Computed values

We ran r²SCAN+rVV10 with HSE06 band edges on the cubic CdTe(110)/rhombohedral NaInS2(10-14) interface and found that its valence offset (film less substrate) is 0.841 eV and its conduction offset (film less substrate) is -0.671 eV.
We ran r²SCAN+rVV10 with HSE06 band edges on the orthorhombic Sc2S3(001)/tetragonal CuGaS2(110) interface and found that its valence offset (film less substrate) is -0.681 eV and its conduction offset (film less substrate) is -0.933 eV.
We ran r²SCAN+rVV10 with HSE06 band edges on the tetragonal Ca3BN3(110)/trigonal SiO2(10-10) interface and found that its valence offset (film less substrate) is 3.81 eV and its conduction offset (film less substrate) is -2.76 eV.
We ran r²SCAN+rVV10 with HSE06 band edges on the SnSe(010) (Cmcm)/tetragonal Cu2CdSiTe4(001) interface and found that its valence offset (film less substrate) is 0.0609 eV and its conduction offset (film less substrate) is -0.589 eV.
When I41/amd ZrSiO4(100) on Fd-3m Si(111) is calculated with r²SCAN+rVV10 with HSE06 band edges, the valence offset (film less substrate) is -4.85 eV and the conduction offset (film less substrate) is 0.529 eV.
We ran r²SCAN+rVV10 with HSE06 band edges on Fd-3m Si(111) on Pnma BaBr2(101) and found that its valence offset (film less substrate) is 2.53 eV and its conduction offset (film less substrate) is -1.55 eV.
We ran r²SCAN+rVV10 with HSE06 band edges on the cubic GaSb(111)A/hexagonal BaAl2O4(0001) interface and found that its valence offset (film less substrate) is 4.37 eV and its conduction offset (film less substrate) is -0.646 eV.
When the trigonal SnS2(0001)/hexagonal ZnO(0001)A interface is calculated with r²SCAN+rVV10 with HSE06 band edges, the valence offset (film less substrate) is 0.707 eV and the conduction offset (film less substrate) is 0.468 eV.